wurtzite Zn<sub>0.67</sub>Mg<sub>0.33</sub>O with 8.33% of the anions replaced by S, stress-free, one quasi-random Zn32Mg16O44S4 cell | r2SCAN+rVV10 | mean Z*<sub>⊥</sub>(Zn), perpendicular to c 2.00 e | average cc component of the Born effective charge tensor of Zn 2.07 e | mean Z*<sub>⊥</sub>(Mg), perpendicular to c 1.93 e | average cc component of the Born effective charge tensor of Mg 2.02 e | mean Z*<sub>⊥</sub>(S), perpendicular to c -1.45 e | average cc component of the Born effective charge tensor of S -1.71 e